When Nb at the Rh/β-Si3N4 coincidence phase boundary, (111) plane of Rh against (0001) plane of β-Si3N4 (one solute atom per 1.56 nm², matched at 25:3 surface cells, rotated by 30°, Si3N4 strained by 2% and 2%) is calculated with r²SCAN (remark: not checked against measurements; an idealized interface, with no sites tried inside the Si3N4; the host has moments that may be an artifact; the fracture surfaces are metastable; includes a transfer of charge that parted faces wouldn't have), the free-surface segregation energy from a substitutional site in bulk Rh (negative if bound) (solute on the Si3N4 fracture surface) is 1.94 eV. We ran r²SCAN on Ge at the Σ11 (113)[1-10] symmetric tilt grain boundary in fcc Rh (one solute atom per 0.84 nm²) (remark: not checked against measurements) and found that its free-surface segregation energy from a substitutional site in bulk Rh (negative if bound) (solute left where the cleavage finds it) is -1.28 eV.